{"compound": "Co₄Fe₅", "space_group": "I4/mmm", "method": "r2SCAN", "net moment [μB per atom]": 2.4}
{"compound": "L12 InSc₃", "method": "r2SCAN", "net moment [μB per atom]": 0.5, "experiment": "InSc3 (hexagonal, P63/mmc): saturation moment per atom = 0.045 μB"}
{"compound": "Y2CuSe", "space_group": "Cmcm", "method": "r2SCAN+rVV10", "net moment [μB per atom]": 0.0}
{"compound": "La₂CaTe₄", "space_group": "I-42d", "method": "r2SCAN+rVV10", "net moment [μB per atom]": 0.0}
{"compound": "Zr₆C₃O₂", "space_group": "C2/m", "method": "r2SCAN", "net moment [μB per atom]": 0.0}
{"compound": "Bi₄Na₂O₇", "space_group": "C2/c", "method": "r2SCAN", "net moment [μB per atom]": 0.0}
{"compound": "GaNaS₂", "space_group": "I-42d", "method": "r2SCAN", "net moment [μB per atom]": 0.0}
{"compound": "Na3PdIn3O8", "space_group": "R-3m", "method": "r2SCAN", "net moment [μB per atom]": 0.0}
{"compound": "FeCu₅O₈", "space_group": "P-1", "method": "r2SCAN+U", "remark": "the magnetic order is undecided", "net moment [μB per atom]": 0.2}
{"compound": "C₆H₅N₃", "space_group": "P2₁/c", "method": "r2SCAN", "net moment [μB per atom]": 0.0}
{"compound": "Al₃Mn₄V₂", "space_group": "P-3m1", "method": "r2SCAN", "net moment [μB per atom]": 0.0}
{"compound": "CuRbO", "space_group": "I4/mmm", "method": "r2SCAN", "net moment [μB per atom]": 0.0}